DFT results

| Formula | Method | PBEsol Eg of the non-f bands at the Hubbard-I valence [eV] |
|---|---|---|
| scheelite-type praseodymium(III) arsenate | DFT-PBEsol | 4.2 |